Computed values

Compound & Space group & System & Theory & Remark & Bader charge on B for defect charge state q = +5 [e] & Bader charge on B for defect charge state q = +4 [e] & Bader charge on B for defect charge state q = +3 [e] & Bader charge on B for defect charge state q = +2 [e] & Bader charge on B for defect charge state q = 0 [e] & Bader charge on B for defect charge state q = -1 [e] \\
\hline
cubic La2O3 & Ia-3 & B on O's site & r²SCAN & may be far off, from a poor partition & 2.39 & 2.38 & 1.06 & 1.04 & -0.51 & -0.94 \\